{"compound": "Li4La3Ge4", "space_group": "Immm", "system": "r2SCAN structure, axes a < b < c", "method": "r2SCAN + spin-orbit coupling + Boltzmann transport with a constant mean free path", "remark": "not checked against measurements", "transverse orbital magnetoresistance ratio averaged over three axes for field times mean free path of 100 T nm [%]": 2.5, "transverse orbital magnetoresistance ratio averaged over three axes for field times mean free path of 1000 T nm [%]": 58, "longitudinal Lorentz-force magnetoresistance Δρ/ρ_0 (three-axis mean, B × mean free path = 100 T nm) [%]": 0.86, "longitudinal Lorentz-force magnetoresistance Δρ/ρ_0 (three-axis mean, B × mean free path = 1000 T nm) [%]": 16}
{"compound": "Li₂RhAl", "space_group": "F4̄3m, cubic", "system": "at the r2SCAN equilibrium geometry", "method": "r2SCAN + Boltzmann transport with a constant mean free path", "remark": "not checked against measurements", "transverse orbital magnetoresistance ratio averaged over three axes for field times mean free path of 100 T nm [%]": 0.66, "transverse orbital magnetoresistance ratio averaged over three axes for field times mean free path of 1000 T nm [%]": 22, "longitudinal Lorentz-force magnetoresistance Δρ/ρ_0 (three-axis mean, B × mean free path = 100 T nm) [%]": 0.22, "longitudinal Lorentz-force magnetoresistance Δρ/ρ_0 (three-axis mean, B × mean free path = 1000 T nm) [%]": 5.2}
{"compound": "ScAlGe", "space_group": "Cmcm", "system": "r2SCAN structure, axes a < c < b", "method": "PBEsol + Boltzmann transport with a constant mean free path", "remark": "not checked against measurements", "transverse orbital magnetoresistance ratio averaged over three axes for field times mean free path of 100 T nm [%]": 1.4, "transverse orbital magnetoresistance ratio averaged over three axes for field times mean free path of 1000 T nm [%]": 37, "longitudinal Lorentz-force magnetoresistance Δρ/ρ_0 (three-axis mean, B × mean free path = 100 T nm) [%]": 0.53, "longitudinal Lorentz-force magnetoresistance Δρ/ρ_0 (three-axis mean, B × mean free path = 1000 T nm) [%]": 15}
{"compound": "Ca₂Hg", "space_group": "Pnma, orthorhombic", "system": "r2SCAN cell and atomic positions, with c > a > b", "method": "r2SCAN + Boltzmann transport with a constant mean free path", "remark": "not checked against measurements", "transverse orbital magnetoresistance ratio averaged over three axes for field times mean free path of 100 T nm [%]": 3.0, "transverse orbital magnetoresistance ratio averaged over three axes for field times mean free path of 1000 T nm [%]": 50, "longitudinal Lorentz-force magnetoresistance Δρ/ρ_0 (three-axis mean, B × mean free path = 100 T nm) [%]": 1.9, "longitudinal Lorentz-force magnetoresistance Δρ/ρ_0 (three-axis mean, B × mean free path = 1000 T nm) [%]": 28}